Task: estimate the DFT (r2SCAN) result for an O vacancy holding one H (charge -1; with two electrons trapped on metals) in amorphous Ga-Zn-O with Ga:Zn = 1:5 (remark: not checked against measurements; a learned potential made the glass; with the core hole its sign may differ; some sites may ionize in a larger cell; some sites aren't minima in HSE06; most sites are probably less stable than at charge +1).
Answer: scatter (1σ) of the initial-state O 1s binding-energy shift (among 25 sites, each averaged over the O within 4 Å of the defect, relative to the same atoms without it) 0.08 eV